3-atom Ti cluster on β-Si3N4(10-10) with 4.5 NH2 and 4.5 NH per nm²
functional: r2SCAN+rVV10
remark: this method missed its lab check; reactions weren't searched for, so a lower one may exist
energy of a surface-bond-breaking form relative to the ground-state intact form: -1.91 eV

a 6-atom Mg cluster on monolayer 1T-PtSe2
functional: r2SCAN+rVV10
remark: this method missed its lab check; reactions weren't searched for, so a lower one may exist
energy of a surface-bond-breaking form relative to the ground-state intact form: -8.07 eV